Crystal	Space group	Case	Functional	Result
elemental silicon (Si)	Fd-3m	C interstitial at the interstitial-type Frank partial dislocation, Burgers vector 1/3⟨111⟩, line along ⟨110⟩, fault plane (111), core structure: 5/7 ring, with every atom fourfold, one defect per 15.4 Å of line	r2SCAN	distance between carbon and its closest atom in the bulk, charge 0 1.73 Å; Lowdin charge of C, bulk defect in charge state 0 -1.02 e; ΔV_rel (bulk, q = 0) 7.9 Å3
gallium monoarsenide (GaAs)	F-43m	carbon on the gallium sublattice at the As-core 30° Shockley partial dislocation, Burgers vector 1/6⟨112⟩, line along ⟨110⟩, glide plane (111), core structure: glide set, with its core atoms paired along the line, one defect per 16.0 Å of line	r2SCAN	distance between carbon and its closest atom in the bulk, charge +1 2.11 Å; Lowdin charge of C, bulk defect in charge state +1 -0.46 e